Calculated properties

DLPNO-CCSD(T)/CBS//B3LYP-D4 plus ωB97M-V/SMD solvation predicts that the aqueous cleavage of the Si-N bond of Si(OH)3-NH2 (a cluster model of silicon nitride) by HF (1 further explicit water, etchant at 1 mol/L, associative path) (remark: this method missed its lab check; the change with temperature is unreliable; another of the molecules may react from a side branch more easily; ωB97M-V's Si-N barriers are far below those from measured etch rates) has a log10 of the Eyring rate constant per bond (s⁻¹) at 80 °C and 1 M etchant of 5.6.